Simulation summary

DFT-PBEsol run on CsPbIrH6 in P3m1, V_Cs^0 center, 72-site supercell, all Δμ = 0 relative to the elemental phases finished: defect formation energy = 2.71 eV